First-principles data

Task: estimate the optB88-vdW//rev-vdW-DF2 result for the reaction Rh(C2H4)2(acac)* → Rh(C2H4)2* + acac* on Rh(211) precovered with 7.9 O per nm² (1.78 nm² cell, acac: acetylacetonate) (remark: the same calculation in rev-vdW-DF2 missed its lab check on clean surfaces' barriers; the surface itself rearranges; the barrier may be too high, as the path starts above the reactants' lowest state; the saddle has no imaginary mode on a rigid slab; the layer rearranges into a higher form than its reference, and a lower one may exist; DFT didn't follow the whole path).
Answer: activation energy (Ea) relative to the adsorbed reactant state 1.57 eV

Q: What does r²SCAN+rVV10//rev-vdW-DF2 give for the reaction MoCp(CO)2(NO)* → MoCp(CO)(NO)* + CO* on Mo(321) precovered with 10.8 O per nm² (lateral cell area: 1.67 nm²) (remark: the same calculation in rev-vdW-DF2 missed its lab check on clean surfaces' barriers)?
A: The activation energy (Ea) relative to the adsorbed reactant state is 0.92 eV, the apparent activation barrier, referenced to the gas-phase reactant is -2.72 eV and the difference in gas-referenced transition-state energy between the covered and clean surfaces (covered − clean) is 3.78 eV.

Task: estimate the r²SCAN+rVV10//rev-vdW-DF2 result for the reaction Ru(CH2CHCH2)2(cod)* → Ru(cyclo[CCH2CH2CHCHCH2CH2CH])(CH2CHCH2)2* + H* on Ru(0001) precovered with 10.1 H per nm² (1.59 nm² cell, cod: 1,5-cyclooctadiene) (remark: the same calculation in rev-vdW-DF2 missed its lab check on clean surfaces' barriers; the search may have missed a lower arrangement of the layer).
Answer: activation energy (Ea) relative to the adsorbed reactant state 1.17 eV and difference in gas-referenced transition-state energy between the covered and clean surfaces (covered − clean) 0.76 eV

Q: What does rev-vdW-DF2 give for Ir(cyclo[CH2CH2CHCHCH2CHCHCH])(MeCp)* → Ir(MeCp)* + cyclo[CH2CH2CHCHCH2CHCHCH]* on Ir(100) (remark: this method missed its lab check; an adsorbate's ring lies on the surface, and has nearly left its metal; close to its periodic image, so may depend on the cell's size; DFT didn't follow the whole path)?
A: The activation energy (Ea) relative to the adsorbed reactant state is 1.07 eV.

Task: estimate the optB88-vdW//rev-vdW-DF2 result for N(CH3)2 elimination from Al(N(CH3)2)3* to Al(N(CH3)2)2* + N(CH3)2* on Al-terminated RuAl(100) with an O precoverage of 16.1 per nm² (lateral cell area: 1.61 nm²) (remark: the same calculation in rev-vdW-DF2 missed its lab check on clean surfaces' barriers; the surface itself rearranges; the layer rearranges into a lower form than its reference; counts from the reactant's rearranged layer; the top may be too high, as its layer is in a higher form than the reactant's; may include a further rebuilding of the surface; only an estimate, as no saddle converged).
Answer: activation energy (Ea) relative to the adsorbed reactant state 1.80 eV

Task: estimate the r²SCAN+rVV10//rev-vdW-DF2 result for CHCC* dissociation into CHC* and C* on the Al-terminated NiAl(100) surface (remark: the same calculation in rev-vdW-DF2 missed its lab check; a much lower path may exist).
Answer: activation energy (Ea) relative to the adsorbed reactant state 2.17 eV